Calculated properties

At the a mean-field microkinetic model on rev-vdW-DF2 (worse than guessing on published processes) level, thermal ALD of NiSi2 on Si-terminated NiSi2(111) from Ni(acac)2, then Si2Cl6, then H2 (doses: 10 Pa for 2 s then 100 Pa for 10 s then 100 Pa for 10 s, with 5 s purges, acac: acetylacetonate) (remark: this model missed its lab check; the model has no sink for the precursor's carbon, so any that stays limits growth; some by-products' volatility is assumed; saturation is unsure, as dense layers rebuild the surface; no growth of NiSi2, with solid SiO2 favoured; that may be false, as this functional puts deposition too far uphill; not yet steady) shows a net Ni loading per cycle at T = 100 °C of 0.0062 atoms/nm², a net Si loading per cycle at T = 100 °C of 0.00 atoms/nm², a net Ni loading per cycle at T = 300 °C of 0.00 atoms/nm², a net Si loading per cycle at T = 300 °C of 0.032 atoms/nm², a net Ni loading per cycle at T = 400 °C of 0.010 atoms/nm² and a net Si loading per cycle at T = 400 °C of 0.021 atoms/nm².